Within PBEsol ΔSCF on r2SCAN+rVV10 geometries, a surface W atom (bonded to 10 W, and to Cl of the adsorbate; 0.1 Å above the adsorbate-free surface's top heavy atom; one of 2 alike) beside intact adsorbed Si(nPr)Cl3 on uncovered (110) face of tungsten (surface coverage 0.88 nm⁻²) (remark: its lab check passed, but had no case like this; at best metastable, as a reacted form is lower) is found to have a BE(W 4f7/2) relative to the Fermi edge with single-line experimental calibration of 31.25 eV and a tungsten 4f7/2 core-electron binding energy shift (ΔCEBE) from the same level in the substrate of -0.14 eV.